{"formula": "BiLi9Sb2", "sg": "Immm", "case": "+1.5% biaxial strain in the (001) plane", "xc": "mTASK", "average electron effective mass [m_e]": 0.39}
{"formula": "ScSbSeTe2", "sg": "R3m", "xc": "r²SCAN+D3(BJ)", "direction-averaged hole mass m_h (harmonic mean) [m_e]": 0.402, "G_VRH [GPa]": 23.24, "VRH Young's modulus [GPa]": 57.36, "elastic stiffness constant C11 [GPa]": 82.84, "elastic stiffness constant C12 [GPa]": 23.42}
{"formula": "VBaSe3", "sg": "Pm-3m", "xc": "r²SCAN-L", "magnetic moment per atom [Bohr magnetons per atom]": 0.23}
{"formula": "C18H16Cl2N4O2Te2", "sg": "P-1", "xc": "r²SCAN+rVV10", "direction-averaged hole mass m_h (harmonic mean) [m_e]": 2.076}
{"formula": "FePb2H6", "sg": "Fm-3m", "xc": "DFT (LDA)", "volume [Å³/atom]": 10.3}
{"formula": "HgPbTe2", "sg": "Amm2", "xc": "MS-PBEl", "remark": "doubtful", "Fermi-surface average of v_F [10⁵ m/s]": 4.717}
{"formula": "GaMn4C2As", "sg": "P-6m2", "case": "at 1.5 GPa", "xc": "DFT-r2SCAN", "magnetic moment per atom [Bohr magnetons per atom]": 1.15}
{"formula": "ordered In0.75Ga0.25N", "sg": "P3m1", "xc": "MACE-MPA-0 (machine-learned potential)", "lowest optical phonon frequency at Γ (imaginary shown as negative) [cm^-1]": 67.30}
{"formula": "Rh2W", "sg": "I4/mmm", "xc": "AM05", "formation energy per atom [eV per atom]": -0.16}
{"formula": "MnMgCl6", "sg": "P312", "xc": "DFT-HSE06", "magnetic moment per atom [Bohr magnetons per atom]": 0.38}
{"formula": "Y6AsP4Bi", "sg": "C2/m", "case": "+1.6% uniaxial strain along [001], other dimensions held", "xc": "DFT-HSE06", "electronic DOS in a window of about ±0.4 eV centered on the Fermi energy [states/eV per atom]": 0.078}
{"formula": "Pu2C3-type Y2C3", "case": "at 16 GPa", "xc": "AM05", "calculated band gap E_g [eV]": 0.00, "expt.": "Y2C3 (Pu2C3 type, I-43d) at ambient pressure: band gap 0 eV (a metal, no gap)"}